First-principles data

Formula, Symmetry, Functional, Shear modulus of elasticity [GPa], Young's modulus E [GPa], Poisson's coefficient ν, Mass per unit volume [g/cm3], Hydrostatic bulk modulus [GPa], Ranganathan–Ostoja-Starzewski anisotropy index, measured
hexagonal hafnium nickel phosphide HfNiP, P-6m2, DFT-r2SCAN, 103, 262, 0.28, 10.4, 190, 0.12, -
orthorhombic ScPtGa2 intermetallic, Cmcm, DFT-r2SCAN, 58.6, 153, 0.30, 9.35, 128, 0.83, -
cubic NbRhSn intermetallic, F-43m, DFT-r2SCAN, 70.8, 186, 0.32, 8.91, 170, 0.01, "density 9.06 g/cm³ (AgAsMg type, powder, X-ray density)"
rhombohedral PaHSeBr, R3m, r²SCAN+rVV10, 21.2, 53.2, 0.26, 7.15, 29.1, 4.0, -
monoclinic Y5SiS5, C2/m, DFT-r2SCAN, 49.0, 120, 0.23, 3.99, 73.3, 0.61, -
tetragonal lanthanum rhodium iridium arsenide LaRhIrAs2, P4/nmm, DFT-r2SCAN, 58.9, 157, 0.33, 10.3, 151, 0.10, -
triclinic V3MoP6O24, P1, r²SCAN+U, 44.3, 107, 0.21, 3.11, 61.3, 0.87, -
La4C5Cl2, C2/m, DFT-r2SCAN, 26.6, 68.9, 0.30, 4.99, 55.3, 2.5, -